RPA@PBEsol//r2SCAN+rVV10 gives CF2 adsorbed on silicon (100)-(2×1) with one OH and one H on every dimer, the OH groups lined up on the same side of the row (molecular adsorbate, areal density 0.85 nm⁻²) (remark: not checked against measurements; at best metastable, as a reacted form is lower in r2SCAN+rVV10) an adsorption energy, negative when adsorption is favourable of -0.22 eV.
ωB97M-V//r2SCAN+rVV10 predicts that SiH4 adsorbed on fluorinated monoclinic ZrO2(-111), with 18.0 F per nm² (coverage 0.75 per nm², intact) (remark: not checked against measurements; the surface is metastable, as it has a lower form) has an adsorption energy, negative when adsorption is favourable of -0.34 eV.
rev-vdW-DF2//r2SCAN+rVV10 predicts that chlorine adatom on a free-standing WSe2 monolayer (coverage of 0.66 nm⁻²) (remark: not checked against measurements) has an adsorption energy, negative when adsorption is favourable of -1.12 eV and an E_ads (vs. ½ Cl2) of 0.30 eV.
r2SCAN+rVV10 predicts that NMe2Pr adsorbed on α-cristobalite SiO2(101) with 4.9 single silanols per nm² (coverage 0.61 per nm², intact) (remark: this method missed its lab check) has an adsorption energy, negative when adsorption is favourable of -0.98 eV.
r2SCAN+rVV10 gives imidazole adsorbed on amorphous Si3N4 with 4.3 NH2 and 4.3 NH per nm² (molecular adsorbate, areal density 0.86 nm⁻²) (remark: not checked against measurements; one small patch, and a learned potential made the glass; the surface is metastable, as it has a lower form) an adsorption energy, negative when adsorption is favourable of -0.96 eV.
vdW-DF2 gives As(NMe2)3 adsorbed on bare Cu(111) (molecular adsorbate, areal density 1.14 nm⁻²) (remark: the same calculation in r2SCAN+rVV10 missed its lab check) an adsorption energy, negative when adsorption is favourable of -0.67 eV.
ωB97M-V//r2SCAN+rVV10 predicts that Br2 adsorbed on the fluorinated α-Al2O3(0001) surface with a bridging F density of 15.3 nm⁻² (molecular adsorbate, areal density 0.73 nm⁻²) (remark: not checked against measurements) has an adsorption energy, negative when adsorption is favourable of -0.23 eV.
optB88-vdW//rev-vdW-DF2 predicts that O2(ads) on O-precovered Rh(111) with an O areal density of 6.0 × 10^14 cm⁻² (surface cell area 1.01 nm²) (remark: the same calculation in rev-vdW-DF2 missed its lab check on clean surfaces) has a surface binding energy of the adsorbate, Eb (negative if bound) of -1.36 eV.
rev-vdW-DF2 gives the N2/MoSi2(112) adsorption system (tetragonal phase, Si-terminated, 16.9 Si/nm² preadsorbed) (surface cell area 1.24 nm²) (remark: this method missed its lab check on clean surfaces; the surface itself rearranges; the layer rearranges into a lower form than its reference; the layer has a lower arrangement that the search missed) a surface binding energy of the adsorbate, Eb (negative if bound) of -0.14 eV and an adsorption energy difference from the bare surface (positive if weaker) of -0.02 eV.
r2SCAN+rVV10 predicts that HCl/hexagonal La2O3(0001) (clean) (molecular adsorbate, areal density 0.83 nm⁻²) (remark: not checked against measurements; at best metastable, as a reacted form is lower in r2SCAN+rVV10) has an adsorption energy, negative when adsorption is favourable of -0.27 eV.
rev-vdW-DF2//r2SCAN+rVV10 predicts that atomic F adsorbed on chlorinated rutile TiO2(110), with 2.6 terminal Cl and 2.6 bridging Cl per nm² (coverage of 0.87 nm⁻²) (remark: not checked against measurements; depends on the slab's thickness; a bond of the surface opens) has an adsorption energy, negative when adsorption is favourable of -3.52 eV and an E_ads (vs. ½ F2) of -2.34 eV.
HSE06-D3//r2SCAN+rVV10 gives Si2H6 adsorbed on AlN(0001) with NH2 on 3/4 of the top Al atoms and NH3 on the remaining 1/4 (molecular adsorbate, areal density 1.00 nm⁻²) (remark: not checked against measurements; the slab has an unscreened polarization field) an adsorption energy, negative when adsorption is favourable of -0.40 eV.